Computed values

SrCaLi in P4/nmm by HSE06 → E_form 0.04 eV per atom
LaRu2SiAs in I4mm, +1% isotropic strain within the (001) plane by r²SCAN → ε⊥ (normal to the (001) plane) -0.913 %